Simulation summary

monoclinic HfO2 (space group P21/c), C on O's site, on the O site with 3 Hf neighbours at a mean 2.08 Å, net spin 1 μB at charge +5 and 0 μB at charge +4 by HSE06 (remark: it has rearranged away from the named sites; one charge is never the lowest (negative U); one vibration describes it poorly; the host also self-traps holes; such barriers missed their lab check, and real ones can be far lower) => classical hole capture barrier at charge +4 from the configuration coordinate diagram 0.71 eV